Crystal  Space group  Case  Theory  Remark  Result
hexagonal NbSi2  P6222, hexagonal  Mn impurity, chemical potentials bounded by the elemental phases or spontaneous vacancy formation, competing compounds not considered  r²SCAN  this method missed its lab check; this route is in doubt  Q (V_Nb mechanism, equilibrium, Nb-rich, from the most stable site) 9.96 eV; equilibrium activation energy for diffusion by the Nb vacancy mechanism, relative to its most stable site (Si-rich limit) 6.92 eV
trigonal Nb2N  P-31m, trigonal  Cr impurity, chemical potentials bounded by the elemental phases or spontaneous vacancy formation, competing compounds not considered  PBEsol on r2SCAN geometries  the same calculation in r2SCAN missed its lab check  Q (V_Nb mechanism, equilibrium, Nb-rich, from the most stable site) 6.05 eV; equilibrium activation energy for diffusion by the Nb vacancy mechanism, relative to its most stable site (N-rich limit) 4.44 eV
hexagonal NbN  P-6m2, hexagonal  Li impurity, chemical potentials bounded by the elemental phases or spontaneous vacancy formation, competing compounds not considered  PBEsol on r2SCAN geometries  the same calculation in r2SCAN missed its lab check  Q (V_Nb mechanism, equilibrium, Nb-rich, from the most stable site) 5.40 eV; equilibrium activation energy for diffusion by the Nb vacancy mechanism, relative to its most stable site (N-rich limit) 2.74 eV
tetragonal Nb4N3  I4/mmm, tetragonal  Ge impurity, chemical potentials bounded by the elemental phases or spontaneous vacancy formation, competing compounds not considered  r²SCAN  this method missed its lab check  Q (V_Nb mechanism, equilibrium, Nb-rich, from the most stable site) 4.83 eV; equilibrium activation energy for diffusion by the Nb vacancy mechanism, relative to its most stable site (N-rich limit) 3.20 eV